{"formula": "C2Ge5Si8Sn", "sg": "Fmm2", "xc": "PBEsol", "formation energy [eV per atom]": 0.30}
{"formula": "HfSiTa", "case": "slab model of the (100) surface, thickness: approx. 11 Å, indexing: ordered cell, substitution: Zr for outermost Ta", "xc": "HSE06", "density of states within about 0.2 eV of the Fermi level [states/eV per atom]": 0.540}
{"formula": "(110) Co2GaTa surface", "sg": "Fm-3m", "case": "t_film = 4.2 Å", "xc": "WC", "remark": "doubtful: it includes the strain energy of another functional's geometry", "surface energy [J/m²]": 2.47}
{"formula": "Pb8S5Se3", "sg": "P-1", "case": "neutral Pb antisite on the Se site (site 2 of 2), 32-atom cell, chemical potentials of the pure elements", "xc": "OFR2", "remark": "doubtful: it includes the strain energy of another functional's geometry", "formation energy [eV]": 2.91}
{"formula": "(110) AlRh8 surface", "sg": "I4/mmm", "case": "t_film = 5.7 Å", "xc": "r²SCAN+D3(BJ)", "work function [eV]": 4.79}
{"formula": "(010) Cr5Fe3 surface", "sg": "Cmmm", "case": "t_film = 5.9 Å", "xc": "EV93", "remark": "doubtful", "density of states within about 0.2 eV of the Fermi level [states/eV per atom]": 1.022, "spin polarisation near the Fermi level [%]": -22.65, "largest spin moment on one atom [μB]": 2.559}
{"formula": "BaLaS2F", "sg": "P4/nmm", "case": "(100) surface, 6.3 Å film", "xc": "PBEsol", "electron affinity [eV]": 3.78}
{"formula": "Nd2Ni2Al", "sg": "Immm", "xc": "PBEsol", "formation energy [eV per atom]": -0.42}
{"formula": "As3SSc4", "sg": "Cmmm", "case": "neutral S antisite on the As site (site 1 of 2), 32-atom cell, chemical potentials of the pure elements", "xc": "optB88-vdW", "remark": "doubtful: it includes the strain energy of another functional's geometry", "formation energy [eV]": -1.38}
{"formula": "Ba3LaMg4", "sg": "P4/mmm", "xc": "r2SCAN", "density of states within about 0.2 eV of the Fermi level [states/eV per atom]": 0.855}
{"formula": "Mg4S3Te", "sg": "Amm2", "xc": "r2SCAN", "volume [Å³ per atom]": 26.0}
{"formula": "MoW7", "sg": "R-3m", "case": "Ta-for-Mo substitution, 1/4 substitution", "xc": "HSE06", "remark": "doubtful", "substitution energy [eV]": -0.66}
{"formula": "dilanthanum triselenide", "sg": "P21/m", "case": "neutral vacant Se site (6-fold site), 30-atom supercell", "xc": "HSE06", "remark": "doubtful: a label or description may not fit the structure that was computed", "calculated widest gap near the Fermi level [eV]": 1.238, "measured": "undoped La2Se3 (I-43d): band gap 2.3 eV"}
{"formula": "CsF2Tl", "sg": "C2/m", "xc": "HSE06", "shortest distance between two atoms [Å]": 2.363}
{"formula": "NbSbZr", "sg": "Pnma", "xc": "PBEsol+DMFT", "largest lasting moment of a d shell in the paramagnet [μB]": 0.063, "largest instantaneous moment of a d shell [μB]": 1.722, "mass enhancement of the quasiparticles": 1.054}
{"formula": "Al2La3", "sg": "P4/mbm", "case": "Ca-for-La substitution (6-fold site), 1/18 substitution", "xc": "HSE06", "remark": "doubtful: it includes the strain energy of another functional's geometry", "substitution energy [eV]": 0.55}
{"formula": "(10-11) C2Ta3 surface", "sg": "R-3c", "case": "t_film = 9.0 Å", "xc": "r2SCAN", "density of states within about 0.2 eV of the Fermi level [states/eV per atom]": 0.520}
{"formula": "Ga5N2P2Sb", "sg": "Cm", "xc": "HSE06", "density of states within about 0.4 eV of the Fermi level [states/eV per atom]": 0.110}
{"formula": "GeIn2O7Sn", "sg": "Cm", "xc": "HSE06", "calculated band gap [eV]": 3.43}
{"formula": "(001) GaIn6Mg5 surface", "sg": "Immm", "case": "t_film = 13.5 Å", "xc": "N12", "work function [eV]": 3.70}
{"formula": "In2Rh", "case": "slab model of the (10-10) surface, thickness ≈ 13 Å, Al substituted for the outermost In", "xc": "v2-sregTM", "work function [eV]": 4.42}
{"formula": "Ag2AsCuS4", "sg": "I-4", "case": "Hg-for-Ag substitution (site 1 of 2), 1/8 substitution", "xc": "optB88-vdW", "remark": "doubtful: it includes the strain energy of another functional's geometry", "substitution energy [eV]": 0.35}
{"formula": "Li2TlICl2", "sg": "I-42m", "xc": "r²SCAN+rVV10", "hole mass (harmonic mean over directions) [m_e]": 1.147, "energy of mixing from Li2TlI3 and Li2TlCl3 in the P-4m2 structure [meV/atom]": 2.323}
{"formula": "(11-20) CsORb surface", "sg": "R3m", "case": "t_film = 4.1 Å", "xc": "HSE06", "calculated band gap [eV]": 1.47}
{"formula": "PdSi4WZr2", "sg": "Pm", "xc": "PBEsol", "volume [Å³ per atom]": 15.7}
{"formula": "CrIr2Rh", "sg": "I-4m2", "case": "neutral vacant Ir site (site 1 of 2), 32-atom supercell", "xc": "PBEsol", "density of states within about 0.4 eV of the Fermi level [states/eV per atom]": 1.004, "spin polarisation near the Fermi level [%]": 18.67, "largest spin moment on one atom [μB]": 1.594}
{"formula": "(0001) NOZr3 surface", "sg": "R-3", "case": "t_film = 15.6 Å", "xc": "r2SCAN", "work function [eV]": 4.14}
{"formula": "O6PdPtSr", "sg": "P312", "xc": "SevenNet-0 (machine-learned potential)", "lowest optical phonon at the zone centre (negative if imaginary) [cm⁻¹]": 106.4}
{"formula": "La2Mo2O7", "sg": "I41/amd", "case": "Cl substituting for O (next to 2 Mo), 1 in 28", "xc": "HSE06", "net spin moment of the cell [μB]": 17, "largest spin moment on one atom [μB]": 1.508}
{"formula": "Al3Pt2", "sg": "P-3m1", "case": "Mg-for-Pt substitution, 1/18 substitution", "xc": "HSE06", "remark": "doubtful: it includes the strain energy of another functional's geometry", "substitution energy [eV]": 3.32}
{"formula": "BaO4SrTl4", "sg": "P2/m", "xc": "r²SCAN+D3(BJ)", "formation energy [eV per atom]": -1.62}
{"formula": "(010) BiNSr2Zn surface", "sg": "P21/m", "case": "t_film = 6.3 Å", "xc": "HSE06", "remark": "doubtful", "ionization potential [eV]": 3.92}